Within HSE06, magnesium replacing hafnium complexed with magnesium replacing hafnium (Mg(Hf)–Mg(Hf)) in monoclinic hafnia (remark: Mg_Hf–Mg_Hf(-4) may not be converged) is found to have an Eb for EF = Ev + Eg/2 (positive if bound) of -0.71 eV and an Eb for n-type limit, EF = Ec (positive if bound) of -0.71 eV.

Oxygen replacing nitrogen complexed with oxygen replacing nitrogen (O(N)–O(N)) in beta-silicon nitride was studied in HSE06, where its Eb for (O(N)–O(N))^{+2} from O(N)^{+1} + O(N)^{+1} (positive if bound) equals -0.54 eV.

C on S's site next to Se on S's site in 2H-MoS2 (P63/mmc) was studied in HSE06, where its Eb for (C(S)–Se(S))^{0} from C(S)^{0} + Se(S)^{0} (positive if bound) equals 0.12 eV.

Within r2SCAN, carbon replacing oxygen complexed with the copper interstitial (C(O)–Cu(i)) in α-aluminum oxide (remark: C_O–Cu_i(+4) may not be converged; a level of C_O–Cu_i may be missing) is found to have an Eb for (C(O)–Cu(i))^{+4} from C(O)^{+2} + Cu(i)^{+2} (positive if bound) of 0.46 eV.

Within r2SCAN, calcium replacing gallium complexed with a gallium-site vacancy (Ca(Ga)–V(Ga)) in beta-gallium(III) oxide (remark: Ca_Ga–v_Ga(0) can rearrange into a lower defect; Ca_Ga–v_Ga can rearrange into a lower defect; v_Ga(+1) can rearrange into a lower defect; the host may rearrange around v_Ga(+1); v_Ga can rearrange into a lower defect) is found to have an Eb for (Ca(Ga)–V(Ga))^{0} from Ca(Ga)^{-1} + V(Ga)^{+1} (positive if bound) of 1.93 eV.

Within HSE06, germanium replacing lanthanum complexed with nitrogen replacing oxygen (Ge(La)–N(O)) in hexagonal lanthana (P-3m1) (remark: the host may rearrange around N_O(+2)) is found to have an Eb for (Ge(La)–N(O))^{+3} from Ge(La)^{+1} + N(O)^{+2} (positive if bound) of 0.82 eV.

Within HSE06, germanium replacing aluminum complexed with a nitrogen-site vacancy (Ge(Al)–V(N)) in aluminum nitride is found to have an Eb for p-type limit, EF = Ev (positive if bound) of -1.74 eV, an Eb for EF = Ev + Eg/2 (positive if bound) of 0.00 eV and an Eb for neutral pair from neutral constituents (positive if bound) of 3.06 eV.

Within HSE06, a monovacancy complexed with the fluorine interstitial (V(Si)–F(i)) in silicon is found to have an Eb for p-type limit, EF = Ev (positive if bound) of 1.98 eV, an Eb for EF = Ev + Eg/2 (positive if bound) of 2.42 eV and an Eb for neutral pair from neutral constituents (positive if bound) of 2.99 eV.

Within r2SCAN, aluminum replacing zirconium complexed with lanthanum replacing zirconium (Al(Zr)–La(Zr)) in ordered Hf0.5Zr0.5O2 (Pc) (alloy in an ordered configuration) is found to have an Eb for (Al(Zr)–La(Zr))^{-2} from Al(Zr)^{-1} + La(Zr)^{-1} (positive if bound) of 0.19 eV.

The hydrogen interstitial complexed with the hydrogen interstitial (H(i)–H(i)) in alpha-quartz silica (P3221) was studied in PBE0 (remark: H_i–H_i(+2) is lower with its parts further apart), where its Eb for (H(i)–H(i))^{+2} from H(i)^{+1} + H(i)^{+1} (positive if bound) equals -1.15 eV.

Within PBE0, the hydrogen interstitial complexed with the hydrogen interstitial (H(i)–H(i)) in h-boron nitride is found to have an Eb for (H(i)–H(i))^{0} from H(i)^{-1} + H(i)^{+1} (positive if bound) of 2.91 eV and an Eb for (H(i)–H(i))^{-2} from H(i)^{-1} + H(i)^{-1} (positive if bound) of -0.77 eV.

Within HSE06, niobium replacing zirconium complexed with the fluorine interstitial (Nb(Zr)–F(i)) in monoclinic zirconium dioxide (remark: Nb_Zr–F_i can rearrange into a lower defect; F_i can rearrange into a lower defect) is found to have an Eb for EF = Ev + Eg/2 (positive if bound) of 0.28 eV and an Eb for n-type limit, EF = Ec (positive if bound) of -0.01 eV.